DFT results

intermetallic BaIr(11-20) (#194), 10.5 Å thick by WC (remark: doubtful) => DOS within ~0.2 eV of E_F 0.460 states/eV per atom
Y3Cu2 (Cmmm), (110) surface, 12.7 Å film by DFT (LDA) => DOS within ~0.2 eV of E_F 1.151 states/eV per atom
intermetallic PdAu2Sn6(100) (#12), 20.2 Å thick by DFT-PBEsol => DOS within ~0.2 eV of E_F 0.481 states/eV per atom
intermetallic Mg3Y3AgZn2 (#189) by OFR2 => DOS within ~0.2 eV of E_F 0.834 states/eV per atom
HfSTe (#6), nanosheet, number of layers: 2 by r²SCAN+D3(BJ) => DOS within ~0.2 eV of E_F 0.081 states/eV per atom
WFe5Al4 (P4/mmm) by DFT (r2SCAN) => DOS within ~0.2 eV of E_F 0.819 states/eV per atom, spin polarisation near the Fermi level -23.42 %, largest local magnetic moment (spin contribution) 2.325 μ_B
intermetallic Mg4IrCu2, (0001)-oriented film, approximately 14 Å thick, indexed in the ordered unit cell, with Cd on the outermost Mg sites by DFT (r2SCAN) => DOS within ~0.2 eV of E_F 0.526 states/eV per atom
CeAgSi2 (Cmcm) by vdW-DF2 => DOS within ~0.2 eV of E_F 1.445 states/eV per atom, spin polarisation near the Fermi level 45.25 %, largest local magnetic moment (spin contribution) 0.437 μ_B
intermetallic Pu2Ni2In(100) (#127), 14.2 Å thick by v2-sregTM (remark: not the ground state) => DOS within ~0.2 eV of E_F 1.758 states/eV per atom, spin polarisation near the Fermi level 70.41 %, largest local magnetic moment (spin contribution) 5.314 μ_B
intermetallic CoAu2AgIn(11-20) (#156), 6.5 Å thick by hybrid DFT (HSE06) => DOS within ~0.2 eV of E_F 0.308 states/eV per atom, spin polarisation near the Fermi level -5.02 %, largest local magnetic moment (spin contribution) 2.061 μ_B
lanthanum tantalum silicide LaTaSi3 (#194), (11-20) surface plane, 6.2 Å thick by r²SCAN+SOC => DOS within ~0.2 eV of E_F 0.637 states/eV per atom
Mg4AgCu (I422), (100) surface, 13.0 Å film by DFT (r2SCAN) => DOS within ~0.2 eV of E_F 0.430 states/eV per atom
ZrAu2Al (P63/mmc), (10-10) surface, 11.5 Å film by MS-B86bl => DOS within ~0.2 eV of E_F 0.533 states/eV per atom
intermetallic Pd4AuZn5(110) (#123), 4.1 Å thick by DFT (r2SCAN) => DOS within ~0.2 eV of E_F 0.376 states/eV per atom
tungsten nickel phosphide W2NiP3 (#12), (100) surface plane, 6.1 Å thick by DFT-PBEsol => DOS within ~0.2 eV of E_F 0.798 states/eV per atom
VTi2Si2Ge(100) (#65), 10.6 Å thick by hybrid DFT (HSE06) => DOS within ~0.2 eV of E_F 0.418 states/eV per atom
intermetallic Ta4Rh5In(110) (#123), 8.1 Å thick by r²SCAN+rVV10+SOC => DOS within ~0.2 eV of E_F 0.803 states/eV per atom
intermetallic Ni3Cu2Al(0001) (#164), 18.5 Å thick by hybrid DFT (HSE06) => DOS within ~0.2 eV of E_F 0.368 states/eV per atom
intermetallic Sc2Au2Zn3 (#12) by DFT (r2SCAN) => DOS within ~0.2 eV of E_F 0.492 states/eV per atom
intermetallic Hf3TaFe4 (#123) by DFT (r2SCAN) => DOS within ~0.2 eV of E_F 0.447 states/eV per atom, spin polarisation near the Fermi level 53.32 %, largest local magnetic moment (spin contribution) 1.268 μ_B
cobalt germanide Co5Ge3 (#193), (10-11) surface plane, 9.3 Å thick by hybrid DFT (HSE06) => DOS within ~0.2 eV of E_F 0.111 states/eV per atom, spin polarisation near the Fermi level 88.81 %, largest local magnetic moment (spin contribution) 1.956 μ_B
AgCu9 (P4/mmm) by DFT-PBEsol => DOS within ~0.2 eV of E_F 0.296 states/eV per atom, arithmetic mean of the Voigt and Reuss shear moduli 54.71 GPa, Young's modulus (Voigt–Reuss–Hill average) 147.4 GPa, elastic stiffness c11 261.5 GPa, elastic stiffness c12 84.39 GPa, elastic stiffness c13 141.2 GPa
intermetallic Ta8Ru(110) (#139), 13.8 Å thick by r²SCAN+SOC => DOS within ~0.2 eV of E_F 0.960 states/eV per atom
intermetallic Sr2CaAu(110) (#62), 9.4 Å thick by DFT-PBEsol => DOS within ~0.2 eV of E_F 0.923 states/eV per atom
NiCaPN(100) (#129), 7.2 Å thick by hybrid DFT (HSE06) => DOS within ~0.2 eV of E_F 0.305 states/eV per atom
intermetallic RhPt2(001) (#141), 17.4 Å thick by WC => DOS within ~0.2 eV of E_F 1.836 states/eV per atom
niobium chromium silicide Nb4CrSi3 (#140), (101) surface plane, 8.8 Å thick by hybrid DFT (HSE06) => DOS within ~0.2 eV of E_F 0.430 states/eV per atom
rhodium zinc antimonide Rh4Zn3Sb (#139), (100) surface plane, 6.5 Å thick by r²SCAN+D3(BJ) => DOS within ~0.2 eV of E_F 0.548 states/eV per atom
YZnRhGe2 (I-4m2) by r²SCAN+rVV10 => DOS within ~0.2 eV of E_F 0.353 states/eV per atom
intermetallic V4Mo3 (#166) by DFT-PBEsol => DOS within ~0.2 eV of E_F 0.847 states/eV per atom, arithmetic mean of the Voigt and Reuss shear moduli 68.83 GPa, Young's modulus (Voigt–Reuss–Hill average) 188.0 GPa, elastic stiffness c11 318.2 GPa, elastic stiffness c12 183.2 GPa, elastic stiffness c13 198.2 GPa
Ti2Zr2CN3(11-20) (#160), 4.7 Å thick by WC => DOS within ~0.2 eV of E_F 0.390 states/eV per atom
Ca2Pd2Bi (P4/mbm), (100) surface, 11.6 Å film by rev-vdW-DF2 (remark: doubtful) => DOS within ~0.2 eV of E_F 0.436 states/eV per atom